First-principles data

[MS0] Cd-Ni-Au compound Cd3NiAu2 [P4/mmm, tetragonal]: density of states within about 0.4 eV of the Fermi level = 0.388 states/eV per atom